First-principles data

Calculations on the molybdenum cobalt silicide Mo12CoSi3 [#47] with DFT-r2SCAN yield a states at the Fermi level per eV per atom of its element (Mo 4d) of 0.48, a states at the Fermi level per eV per atom of its element (Co 3d) of 1.53 and a states at the Fermi level per eV per atom of its element (Si 3p) of 0.13.
With DFT-r2SCAN, we obtain for TaZn2 intermetallic [#194] a unscreened plasma energy of free electrons of 2.71 eV, a least unscreened plasma energy over polarisations of 2.51 eV, a lowest plasmon of 17.75 eV, a plasmonic quality −ε1/ε2 at 633 nm of 0.21, a sunlight absorbed by an opaque piece of 42 % and a daylight through a 10 nm film of 27 %.